DFT (LDA) predicts that ZnPb3Se4 [Pm-3m] (remark: doubtful: the cell and its end members may not have kept one structure) has a mixing enthalpy with respect to Fm-3m PbSe and Fm-3m ZnSe of 103.0 meV/atom.